{"compound": "the reaction SiF2* → SiF* + F* on Mo(110) precovered with 10.7 O per nm²", "system": "1.12 nm² cell", "method": "harmonic transition-state theory on r²SCAN+rVV10//rev-vdW-DF2", "remark": "the same calculation in rev-vdW-DF2 missed its lab check on clean surfaces' barriers; the layer has a lower arrangement that the search missed; the layer rearranges into a higher form than its reference, and a lower one may exist", "log10 of the backward rate constant in s⁻¹ (300 °C, per site at unit coverages)": 2.1}
{"compound": "elementary reaction SiH4* → SiH3* + H* on the Si-terminated (111) surface of C54-phase TiSi2 at a preadsorbed Cl coverage of 7.3 nm⁻²", "system": "A = 1.36 nm²", "method": "harmonic transition-state theory on RPBE//rev-vdW-DF2", "remark": "the surface itself rearranges; the layer rearranges into a lower form than its reference; an adsorbed state may be short-lived; the layer has a lower arrangement that the search missed; counts from the reactant's rearranged layer; the top may be too high, as its layer is in a higher form than the reactant's; may include a further rebuilding of the surface", "log10 of the backward rate constant in s⁻¹ (300 °C, per site at unit coverages)": -0.4}
{"compound": "MoF4(ads) → MoF3(ads) + F(ads) on hexagonal MoSi2(10-11) (Si termination)", "method": "harmonic transition-state theory on optB88-vdW//rev-vdW-DF2", "remark": "the same calculation in rev-vdW-DF2 missed its lab check on barriers; the surface itself rearranges; a bond is so stretched that an adsorbate may be little more than its pieces", "log10 of the backward rate constant in s⁻¹ (300 °C, per site at unit coverages)": -1.9}
{"compound": "*Mo(NH3)(CO) → *Mo(CO) + *NH3 on β-Mo2N(001) (Mo/N-terminated)", "method": "harmonic transition-state theory on r²SCAN+rVV10//rev-vdW-DF2", "remark": "the same calculation in rev-vdW-DF2 missed its lab check on barriers; the program warned about an electronic state", "log10 of the backward rate constant in s⁻¹ (300 °C, per site at unit coverages)": 4.7}
{"compound": "the reaction Ru(CH2CHCH2)2(cod)* → Ru(CH2CHCH2)(CH2CCH2)(cod)* + H* on Ru(0001)", "system": "cod: 1,5-cyclooctadiene", "method": "harmonic transition-state theory on r²SCAN+rVV10//rev-vdW-DF2", "remark": "the same calculation in rev-vdW-DF2 missed its lab check on barriers; a bond is so stretched that an adsorbate may be little more than its pieces; it probably has a faster way to split", "log10 of the backward rate constant in s⁻¹ (300 °C, per site at unit coverages)": -11.4}